Simulation summary

[DFT-HSE06] O vacancy with added Cl near the interface of nitrided SiO2 on the polar faces of 4H-SiC, 0.9 Å inside the nitrided a-SiO₂ layer from interface 1, the (0001) Si face of 4H-SiC (remark: one site in one model; not checked against measurements): passivation reaction energy (negative if exothermic) exchanging atoms with Cl2 molecules (Fermi level at mid-gap of 4H-SiC) = -1.71 eV, passivation reaction energy (negative if exothermic) from HCl, releasing 1/2 H2 (Fermi level at mid-gap of 4H-SiC) = -0.73 eV
[DFT-HSE06] regular As-As bond with an added Cl atom near the Al₂O₃/As-terminated In₀.₅Ga₀.₅As(001) interface, depth 1.2 Å in the In₀.₅Ga₀.₅As, upper As-terminated (001) face against Al₂O₃, interface 1 (remark: one site in one model; the passivant doesn't stay bonded at the defect; includes a wider rearrangement of the stack; not checked against measurements): passivation reaction energy (negative if exothermic) exchanging atoms with Cl2 molecules (Fermi level at mid-gap of In0.5Ga0.5As) = -1.69 eV, passivation reaction energy (negative if exothermic) from HCl, releasing 1/2 H2 (Fermi level at mid-gap of In0.5Ga0.5As) = -0.71 eV
[HSE06+D3(BJ)] O vacancy plus Cl close to the interface between amorphous HfO₂ and a MoS₂ monolayer, 1.1 angstroms inside the HfO₂ (amorphous) from interface 1 (remark: one site in one model; the defect moves or rebonds away from this site; a lower structure may be missing; not checked against measurements): passivation reaction energy (negative if exothermic) exchanging atoms with Cl2 molecules (Fermi level at mid-gap of monolayer MoS2) = -1.00 eV, passivation reaction energy (negative if exothermic) from HCl, releasing 1/2 H2 (Fermi level at mid-gap of monolayer MoS2) = -0.03 eV
[DFT-r2SCAN] O vacancy with added Cl near the amorphous SiO₂/amorphous InGaZnO₄ interface, 5.6 angstroms inside the SiO₂ (amorphous) from interface 1 (remark: one site in one model; a lower state of another sort isn't counted; not checked against measurements): passivation reaction energy (negative if exothermic) exchanging atoms with Cl2 molecules (Fermi level at mid-gap of amorphous InGaZnO4) = -1.88 eV, passivation reaction energy (negative if exothermic) from HCl, releasing 1/2 H2 (Fermi level at mid-gap of amorphous InGaZnO4) = -0.91 eV